Ni2Cu2Zn in #12 / r2SCAN meta-GGA / bulk modulus K: 178 GPa
Sc4GaGeN in #63 / r2SCAN meta-GGA / bulk modulus K: 100 GPa